DFT results

compound	symmetry	method	result
Sc4RhCu2Al	R-3m	r²SCAN	bandwidth of hyperbolic dispersion 0.00 eV; average interband dielectric loss factor ε″ over the 800–2500 nm band 34
Ag2Te3	#166	r²SCAN+rVV10	avg. Bader charge (Ag) 0.13 e; avg. Bader charge (Te) -0.09 e
Ca2N2Ni	#12	r²SCAN	ratio of bulk modulus to shear modulus 2.11; longitudinal wave velocity 6.03 km s⁻¹; vt 3.25 km s⁻¹; average sound velocity 3.62 km s⁻¹; Debye temperature θD 437 K; minimum lattice thermal conductivity κ_min 1.1 W m⁻¹ K⁻¹
C22H26Cd2N8O18	#2	r²SCAN+rVV10	per-atom electron population of the occupied N(2p) states 2.9; occupied N 2p band center relative to the valence band maximum -4.77 eV; per-atom electron population of the occupied H(1s) states 0.5; occupied H 1s band center relative to the valence band maximum -5.97 eV